DFT results

With DFT (PBEsol), we obtain for LiZrPt<sub>2</sub> (Fm-3m, #225) a lowest zone-center optical phonon frequency (negative if imaginary) of 94.38 cm^-1.
With PET-MAD-S 1.6 (machine-learned potential), we obtain for ordered Cd<sub>0.25</sub>Hg<sub>0.75</sub>Se (P-43m, #215) (-1% biaxial strain in the (001) plane) a lowest zone-center optical phonon frequency (negative if imaginary) of 11.37 cm^-1.
With EAM (force field), we obtain for ZrMo<sub>2</sub> Laves phase (+1.6% biaxial strain in the (001) plane) a lowest zone-center optical phonon frequency (negative if imaginary) of 118.6 cm^-1.
Calculations on fergusonite yttrium niobate (+1.5% uniaxial strain along [001]) with DFT (PBEsol) yield a lowest zone-center optical phonon frequency (negative if imaginary) of 128.9 cm^-1, an average electronic part of the relative permittivity of 4.909 and a directionally averaged long-wavelength refractive index of 2.216.
Calculations on BaIn2 (P4/nmm) with PET-OMAD-S (machine-learned potential) yield a lowest zone-center optical phonon frequency (negative if imaginary) of 45.96 cm^-1.
Calculations on OsMnCoSi (F-43m, #216) with DFT (PBEsol) yield a lowest zone-center optical phonon frequency (negative if imaginary) of 198.9 cm^-1.
With MACE-MPA-0 (machine-learned potential), we obtain for AuInO<sub>2</sub> (P6<sub>3</sub>/mmc, #194) a lowest zone-center optical phonon frequency (negative if imaginary) of 44.01 cm^-1.
With DFT (PBEsol), we obtain for GeSi3C4 (P3m1) (+1.5% biaxial strain in the (0001) plane, other dimensions held) a lowest zone-center optical phonon frequency (negative if imaginary) of 146.1 cm^-1 and an average electronic part of the relative permittivity of 7.499.
With DFT (PBE), we obtain for TlPbI3 (Pm-3m) a lowest zone-center optical phonon frequency (negative if imaginary) of -37.75 cm^-1 and an extraordinary minus ordinary refractive index of 0.000.
With SevenNet-l3i5 (machine-learned potential), we obtain for PbSi<sub>2</sub>CGe<sub>2</sub> (Imm2, #44) a lowest zone-center optical phonon frequency (negative if imaginary) of 70.85 cm^-1.
With GFN1-xTB (tight binding), we obtain for zinc-blende aluminum arsenide (-1% biaxial strain in the (001) plane) a lowest zone-center optical phonon frequency (negative if imaginary) of 342.0 cm^-1.
With DFT (PBEsol), we obtain for cesium hexafluorobromate (CsBrF<sub>6</sub>) (R-3, #148) (-2.25% uniaxial strain along [0001], other dimensions held) a lowest zone-center optical phonon frequency (negative if imaginary) of 45.37 cm^-1, an average electronic part of the relative permittivity of 2.435, a directionally averaged long-wavelength refractive index of 1.560 and an extraordinary minus ordinary refractive index of 0.028.
Calculations on SnC<sub>2</sub>O<sub>6</sub> (C222, #21) with SevenNet-0 (machine-learned potential) yield a lowest zone-center optical phonon frequency (negative if imaginary) of -188.2 cm^-1.
With DFT (PBE), we obtain for MgCd<sub>2</sub>STe<sub>2</sub> (Imm2, #44) (+3% biaxial strain in the (100) plane, other dimensions held) a lowest zone-center optical phonon frequency (negative if imaginary) of 37.32 cm^-1.
With PET-OMAD-S (machine-learned potential), we obtain for NiAs-type platinum monobismuthide a lowest zone-center optical phonon frequency (negative if imaginary) of 63.02 cm^-1.
Calculations on wurtzite copper(I) chloride (+1.6% uniaxial strain along [1-100], other dimensions held) with GFN1-xTB (tight binding) yield a lowest zone-center optical phonon frequency (negative if imaginary) of 52.18 cm^-1.
With MACE-MPA-0 (machine-learned potential), we obtain for ordered Ga<sub>0.5</sub>Al<sub>0.5</sub>P<sub>0.5</sub>Sb<sub>0.5</sub> (P3m1, #156) a lowest zone-center optical phonon frequency (negative if imaginary) of 65.74 cm^-1.
With DFT (PBE), we obtain for Sr<sub>2</sub>SiCO<sub>6</sub> (R32, #155) (+2% biaxial strain in the (0001) plane) a lowest zone-center optical phonon frequency (negative if imaginary) of 88.74 cm^-1.
With DFT-LDA, we obtain for Pb<sub>3</sub>SSe<sub>2</sub> (P-3m1, #164) a lowest zone-center optical phonon frequency (negative if imaginary) of -96.19 cm^-1.
Calculations on lanthanum fluoride (LaF<sub>3</sub>) (Pnma, #62) (-1% uniaxial strain along [100]) with DFT (PBE) yield a lowest zone-center optical phonon frequency (negative if imaginary) of 77.87 cm^-1.
Calculations on Ba3VO5 (I4/mcm) with SevenNet-0 (machine-learned potential) yield a lowest zone-center optical phonon frequency (negative if imaginary) of -67.26 cm^-1.
Calculations on RuIr (P4/mmm, #123) with DFT (PBE) yield a lowest zone-center optical phonon frequency (negative if imaginary) of 147.3 cm^-1.
Calculations on AgIn (P4/mmm) (+3.6% biaxial strain in the (001) plane) with PET-OMat-S (machine-learned potential) yield a lowest zone-center optical phonon frequency (negative if imaginary) of 70.76 cm^-1.
Calculations on Ta2Mo2O11 (R-3m) with PBE+D3(BJ) yield a lowest zone-center optical phonon frequency (negative if imaginary) of 14.31 cm^-1.
Calculations on KPb<sub>2</sub>PCl<sub>2</sub> (P-6m2, #187) (at 8 GPa) with PBE+D3(BJ) yield a lowest zone-center optical phonon frequency (negative if imaginary) of 58.79 cm^-1.
With DFT-LDA, we obtain for CdZnSSe (P3m1) a lowest zone-center optical phonon frequency (negative if imaginary) of 28.82 cm^-1.
With SevenNet-l3i5 (machine-learned potential), we obtain for ordered Ti<sub>0.5</sub>Zr<sub>0.5</sub>O<sub>2</sub> (Cmmm, #65) a lowest zone-center optical phonon frequency (negative if imaginary) of -203.4 cm^-1.
With SevenNet-l3i5 (machine-learned potential), we obtain for LaAl<sub>2</sub>B (P6<sub>2</sub>22, #180) a lowest zone-center optical phonon frequency (negative if imaginary) of 31.11 cm^-1.
Calculations on Bi<sub>2</sub>YScO<sub>6</sub> (P3m1, #156) with SevenNet-l3i5 (machine-learned potential) yield a lowest zone-center optical phonon frequency (negative if imaginary) of 44.65 cm^-1.
With PET-OMAD-S (machine-learned potential), we obtain for Ba<sub>2</sub>GaTaO<sub>6</sub> (P4/mmm, #123) a lowest zone-center optical phonon frequency (negative if imaginary) of 89.64 cm^-1.
With DFT (PBE), we obtain for ordered Ge<sub>0.75</sub>Si<sub>0.25</sub> (R3m, #160) (-2.4% biaxial strain in the (11-20) plane) a lowest zone-center optical phonon frequency (negative if imaginary) of 62.54 cm^-1.
Calculations on ordered ZnSe<sub>0.5</sub>Te<sub>0.5</sub> (P3m1, #156) (+1% uniaxial strain along [0001]) with DFT (PBE) yield a lowest zone-center optical phonon frequency (negative if imaginary) of 44.54 cm^-1.